Computed values

| crystal | system | method | remark | voltage of the top-side vacuum with respect to the bottom-side vacuum [V] |
|---|---|---|---|---|
| SnSe2 monolayer supported on a polar α-In2Se3-like Ga2Se3 monolayer | 1×1/1×1 stacking, polar layer strained to match, polarization pointing toward SnSe2 on its tetrahedral side | rev-vdW-DF2 | not checked against measurements; rough, as the gap is nearly or fully closed | 0.767 |
| PtS2 monolayer supported on a polar α-In2Se3-like Ga2Te3 monolayer | (2×2)/(√3×√3)R30° supercell, polar layer strained to match, polarization pointing toward PtS2 on its tetrahedral side | HSE06-D3(BJ) on r²SCAN+rVV10 geometries | not checked against measurements | 0.784 |